| Crystal | Symmetry | System | Functional | Remark | Result |
|---|---|---|---|---|---|
| PtCo6Ir | P-6m2, hexagonal | neutral Pt antisite on the Co site (Pt_Co) (site 1 of 2), 24-atom supercell | hybrid DFT (HSE06) | - | density of states within about 0.4 eV of the Fermi level 0.310 states/eV per atom; spin polarisation near the Fermi level -36.34 %; largest spin moment on one atom 2.239 μB |
| Al3BP3As | Pmm2 | Sn substituting for P (next to 2 Al and 2 B), 1 in 12 | DFT (PBEsol) | - | substitution energy 1.79 eV |
| Ag5Zr3(110) surface | P4/mmm, tetragonal | thickness t = 7.1 Å | hybrid DFT (HSE06) | - | work function 4.06 eV |
| MgHgZnS3 | Imm2 | - | DFT (PBEsol) | - | volume 22.3 Å³ per atom |
| Zr4CN | F222, orthorhombic | - | DFT (r2SCAN) | - | volume 16.9 Å³ per atom |
| ordered Hf0.5Ti0.5Rh3 | P4/mmm, tetragonal | neutral vacant Hf site (Va_Hf), vs. pure elements, 32 atoms/cell | SOGGA11 | doubtful: it includes the strain energy of another functional's geometry | formation energy 4.98 eV |
| Mo2VNbSe6Te2 | Imm2, orthorhombic | - | optB88-vdW | - | magnetic moment 0.13 μB per atom |
| SbP3 | R3m | - | rev-vdW-DF2 | - | lattice constant a 3.630 Å; lattice constant c 23.04 Å; density 4.069 g/cm³; mean distance to the nearest neighbour 2.465 Å; mean distance from Sb to its 3 nearest neighbours 2.556 Å |
| Y8SbTe4Se3 | R-3m, rhombohedral | - | mBEEF | - | density of states within about 0.4 eV of the Fermi level 0.433 states/eV per atom |
| InIrY2(110) surface | P4/mmm, tetragonal | thickness t = 9.7 Å | hybrid DFT (HSE06) | - | calculated band gap 0.00 eV |
| Al2CoFe4 | R-3m, rhombohedral | neutral Al antisite on the Fe site (Al_Fe) (next to 4 Al, 3 Co and 7 Fe), 28-atom supercell | DFT (PBEsol) | - | density of states within about 0.4 eV of the Fermi level 0.817 states/eV per atom; spin polarisation near the Fermi level 7.29 %; net spin moment of the cell 28.92 μB; largest spin moment on one atom 2.170 μB |
| AlAgLa4 | P4/mmm, tetragonal | - | DFT (PBEsol) | - | formation energy -0.17 eV per atom |
| In3Au3Pd2 | P31m, trigonal | - | rev-vdW-DF2 | - | density of states within about 0.4 eV of the Fermi level 0.252 states/eV per atom |
| AlPrH6 | R-3m, rhombohedral | - | MACE-MPA-0 (machine-learned potential) | - | volume 9.5 Å³ per atom |
| TiZrSr2O6 | C2/m, monoclinic | neutral vacant Zr site (Va_Zr), vs. pure elements, 40 atoms/cell | hybrid DFT (HSE06) | doubtful: it includes the strain energy of another functional's geometry | formation energy 17.50 eV |
| Li2TeF6 | P-31m, trigonal | - | PET-MAD-S 1.6 (machine-learned potential) | - | elastic constant C44 48.35 GPa; Poisson's ratio (Hill average) 0.251; longitudinal speed of sound in a polycrystal 5.040 km/s; transverse speed of sound in a polycrystal 2.905 km/s; elastic Debye temperature 426.7 K |
| Ni3CaO4 | Pm-3n, cubic | neutral vacant Ca site (Va_Ca), 32-atom supercell | hybrid DFT (HSE06) | - | net spin moment of the cell 2 μB; largest spin moment on one atom 0.194 μB |
| ilmenite-type VCuO3 | R-3, rhombohedral | vanadium-site Ir (Ir_V), 1 of 8 replaced | DFT (PBEsol) | - | substitution energy 6.11 eV |
| Ga5AlN3P3 | Cm | neutral Ga vacancy (next to 3 N and 1 P), 36-atom cell, from the pure elements | DFT (r2SCAN) | - | formation energy 4.55 eV |
| ordered Sn0.5Ge0.5O2 | Cmmm, orthorhombic | Sn-site Al (Al_Sn), 25% Al-doped | hybrid DFT (HSE06) | doubtful | net spin moment of the cell 1 μB |
| Pd6MoMg | P4/mmm, tetragonal | neutral Mo antisite on the Pd site (Mo_Pd) (next to 2 Mg, 2 Mo and 8 Pd), vs. pure elements, 32 atoms/cell | PET-OMat-S (machine-learned potential) | - | formation energy 0.58 eV |
| MgBaO2 | P3_121, trigonal | - | hybrid DFT (HSE06) | - | volume 16.9 Å³ per atom |
| Al5Fe2Ti(100) surface | I4/mmm, tetragonal | thickness t = 9.8 Å | r2SCAN+rVV10 | - | magnetic moment 0.64 μB per atom |
| Sc2Rh5GaB2 | P4/mbm | - | DFT (r2SCAN) | - | density of states within about 0.4 eV of the Fermi level 0.285 states/eV per atom |
| zinc-blende HgSe | F-43m, cubic | Se-site Sn (Sn_Se), 12.5% Sn-doped | OFR2 | doubtful | net spin moment of the cell 0.312 μB; largest spin moment on one atom 0.065 μB |
| Cd2Mg2S3Te(11-20) surface | R3m, rhombohedral | thickness t = 8.4 Å | MACE-MPA-0 (machine-learned potential) | - | surface energy 0.30 J/m² |
| MgZn5Se2Te4 | P3m1 | neutral Se interstitial, 36-atom cell, from the pure elements | DFT (r2SCAN) | - | formation energy 1.28 eV |
| Sn4NiLa2(110) surface | Amm2, orthorhombic | thickness t = 8.0 Å | HSE12s | - | calculated band gap 0.00 eV |
| Mo5Ta2(0001) surface | R-3m, rhombohedral | thickness t = 19.3 Å | hybrid DFT (HSE06) | - | density of states within about 0.2 eV of the Fermi level 0.441 states/eV per atom |
| Nb2PdS6 | C2/m, monoclinic | two-dimensional (2D) nanosheet, 1L nanosheet | optB88-vdW | - | density of states within about 0.2 eV of the Fermi level 0.171 states/eV per atom |
| ZnRh2Ta(100) surface | I4/mmm, tetragonal | thickness t = 10.2 Å | DFT (r2SCAN) | - | surface energy 2.55 J/m² |
| ZrCrCN(11-20) surface | R3m, rhombohedral | thickness t = 4.7 Å | PET-OMat-S (machine-learned potential) | not the ground state | surface energy 2.33 J/m² |